Simulation summary

When Ti5NbFe4 intermetallic (P4/mmm, tetragonal) is calculated with r2SCAN, the bulk elastic modulus is 187 GPa.
When Lu2ReC2 (lutetium rhenium carbide) (Pnma, orthorhombic) is calculated with r2SCAN, the bulk elastic modulus is 141 GPa.